Computed values

Compound & Symmetry & Theory & Average volume per atom [Å3/atom] \\
\hline
tetragonal CaCrF$_4$ & P4/mcc, tetragonal & r2SCAN+U & 14.0 \\